DFT results

The (10-12) face of YMgNi2Ge2 (space group P-3m1, #164) was studied in PET-MAD, on structures that it relaxed and DFT didn't (remark: on (10−12), nearest to Ni and Y), where its dissociative adsorption barrier of gas-phase NH3 (MLIP, on MLIP-relaxed structures) equals 0.23 eV, its energy barrier for NH3(ads) dissociation from a machine learning force field (MLFF), with structures optimised by the same model equals 1.29 eV, its NH3 dissociation TS energy from a machine-learning potential on structures it optimized equals 0.23 eV and its NH3 dissociation final-state energy E_FS (adjacent fragments, ML potential energies and geometries) equals -0.71 eV.